{"formula": "Mg3ZnO4", "sg": "Pm-3m", "xc": "r²SCAN", "remark": "doubtful: it includes the strain energy of another functional's geometry", "relative energy vs. the Cmmm polymorph [meV atom⁻¹]": -0.41}
{"formula": "VNbS4", "sg": "P2/m", "xc": "r²SCAN", "remark": "doubtful: it includes the strain energy of another functional's geometry", "relative energy vs. the Cmmm polymorph [meV atom⁻¹]": -46.42}
{"formula": "tetragonal BiTaO4", "sg": "No. 88", "xc": "LDA", "remark": "doubtful: it includes the strain energy of another functional's geometry", "relative energy vs. the Cmmm polymorph [meV atom⁻¹]": -106.6}
{"formula": "cubic RhCo", "sg": "No. 221", "xc": "PET-OMat-S (machine-learned potential)", "remark": "not the ground state", "relative energy vs. the Cmmm polymorph [meV atom⁻¹]": -57.81}
{"formula": "AgAl", "sg": "R-3m", "case": "started as CuPt type", "xc": "LAK", "remark": "doubtful: it includes the strain energy of another functional's geometry", "relative energy vs. the Cmmm polymorph [meV atom⁻¹]": -44.17}
{"formula": "cubic RuCu", "sg": "No. 221", "xc": "GGA-PBE", "remark": "doubtful: it includes the strain energy of another functional's geometry", "relative energy vs. the Cmmm polymorph [meV atom⁻¹]": 57.15}
{"formula": "orthorhombic Nb2O5", "sg": "No. 55", "xc": "SevenNet-0 (machine-learned potential)", "relative energy vs. the Cmmm polymorph [meV atom⁻¹]": 30.18}
{"formula": "rhombohedral CoFe", "sg": "No. 166", "xc": "EAM (force field)", "relative energy vs. the Cmmm polymorph [meV atom⁻¹]": 38.13}